An O atom (bonded to 2 In and 2 Zn at 1.97 to 2.18 Å) in a-InGaZnO4 (cooling rate 3 K/ps) (no defects, quench #3) was studied in LAK on r2SCAN geometries (remark: such values missed their lab check; a learned potential made the glass), where its C_Q(¹⁷O) equals -1.84 MHz.